Simulation summary

[r²SCAN+rVV10] ruthenium(10-10) (remark: the slab's magnetism may be an artefact): work function = 4.87 eV